DFT results

| formula | symmetry | method | plasma frequency [eV] | rms Fermi velocity [×10⁵ m/s] | resistivity times mean free path [×10⁻¹⁶ Ω m²] | lowest plasma frequency [eV] | highest plasma frequency [eV] | resistivity times mean free path along best axis [×10⁻¹⁶ Ω m²] |
|---|---|---|---|---|---|---|---|---|
| BaCaGa | C2/m | DFT (r2SCAN) | 2.64 | 4.36 | 33.0 | 1.42 | 3.62 | 19.0 |
| Au1 Ba6 N1 Pt2 | R3, #146 | DFT (r2SCAN) | 1.19 | 2.30 | 86.5 | 1.07 | 1.40 | 68.9 |
| La3 Rh2 | R-3, #148 | DFT (r2SCAN) | 1.97 | 2.51 | 34.5 | 1.85 | 2.18 | 27.9 |
| Ni3 Pd5 | Cmmm, #65 | DFT (r2SCAN) | 5.43 | 4.63 | 10.3 | 5.30 | 5.49 | 9.75 |